## CaIrO3-type MgGeO₃, tin-on-magnesium substitution, on 1 of 6 sublattice sites
HSE06 results
remark: doubtful: it includes the strain energy of another functional's geometry
ΔE_sub: 5.86 eV

## Zn₂WCu₁₂ (C2/m)
HSE06 results
D(E) averaged from about 0.4 eV below to about 0.4 eV above EF: 0.243 states/eV per atom
near-EF spin polarization: -2.94 %
maximum local spin moment: 1.418 μ_B

## (100)-oriented CaAg₂SiSe₄ surface (I222), 3.5 Å thick film
PBEsol results
γ_surf: 0.22 J/m^2

## Ba₂Sr₂Se₃Te (Pmmm)
r2SCAN results
average distance between Sr and its 6 nearest neighbours: 3.298 Å

## CdZnO₂ (I4̄2d), aluminum-on-zinc substitution, on 1 of 8 sublattice sites
r2SCAN results
cell length a: 4.888 Å
c-axis length: 9.189 Å
average bond length at the dopant site (4 nearest neighbors): 1.786 Å
per-atom volume change ΔV/V0: -0.756 %

## Hf₃Ta₂Ga₃ (P3̄1m), neutral hafnium vacancy, 48-site supercell, all Δμ = 0 relative to the elemental phases
HSE06 results
remark: doubtful: it includes the strain energy of another functional's geometry
ΔEf: 4.65 eV

## MgScZr₂C (P4/mmm), oxygen-on-carbon substitution, on 1 of 6 sublattice sites
HSE06 results
D(E) averaged from about 0.4 eV below to about 0.4 eV above EF: 0.394 states/eV per atom

## PtNi3 (R-3m), (11-20) surface, 3.9 Å film
HSE06 results
remark: doubtful: it includes the strain energy of another functional's geometry
γ_surf: 1.76 J/m^2

## AgAlSiTe₄ (I4̄)
r²SCAN+D3(BJ) results
remark: doubtful
hole eff. mass (directional harmonic avg.): 0.340 m_0

## (110)-oriented SrCa₂Al surface (P4/mmm), 5.3 Å thick film
HSE06 results
WF: 2.77 eV

## (110)-oriented Ti₂FePt surface (P4/mmm), 10.1 Å thick film
HSE06 results
WF: 4.33 eV

## MgLa2Cu4Si3 (C222)
PBEsol results
D(E) averaged from about 0.4 eV below to about 0.4 eV above EF: 0.457 states/eV per atom

## (112̄0)-oriented SrYZn₂Ga₂ surface (P3̄m1), 6.7 Å thick film
HSE06 results
D(E) averaged from about 0.2 eV below to about 0.2 eV above EF: 0.605 states/eV per atom

## BiSbSSeTe (Pm)
HSE06+D3 results
volume per atom: 29.5 Å^3/atom

## InSe₂ (C2/m)
HSE06+D3 results
cell length a: 7.297 Å
unit-cell parameter b: 3.905 Å
c-axis length: 11.16 Å
theoretical density: 5.733 g/cc
nearest-neighbor distance averaged over all atoms: 2.542 Å
lattice angle β of the conventional cell: 96.33 degrees

## MgAg₂SnSe₄ (I4̄2m)
HSE06 results
volume per atom: 27.6 Å^3/atom

## La4AsPTe2 (Pmm2)
HSE03 results
volume per atom: 31.2 Å^3/atom

## AgInTiS3, (010) film, about 8 Å thick (on the ordered crystal's own axes), with Li for the outermost In
vdW-DF3-opt1 results
electron affinity χ: 4.52 eV

## W₂TiMoS₈ (P3m1), neutral sulfur vacancy (site 6 of 8), 48-site supercell, all Δμ = 0 relative to the elemental phases
PET-OMAD-S (machine-learned potential) results
remark: doubtful: it includes the strain energy of another functional's geometry
ΔEf: 3.49 eV

## LiCo6Ge6 (P-31m), Sb substituting for Ge (site 3 of 3), 1 in 18
HSE06 results
D(E) averaged from about 0.4 eV below to about 0.4 eV above EF: 0.218 states/eV per atom

## Mn₂FeCoN₄ (I4̄)
HISS results
D(E) averaged from about 0.4 eV below to about 0.4 eV above EF: 0.323 states/eV per atom

## (001)-oriented alpha-Mg₂C₃ surface, 7.4 Å thick film
SCAN results
computed minimum direct band gap: 1.415 eV

## CaZrV2O8 (I-4m2), (100) surface, 10.5 Å film
HSE06 results
electron affinity χ: 4.36 eV

## AlB2-type ScB2 (P6/mmm)
SevenNet-0 (machine-learned potential) results
formation energy per atom: -0.88 eV atom⁻¹
measured: formation enthalpy -307 kJ/mol (AlB2 type, solution calorimetry)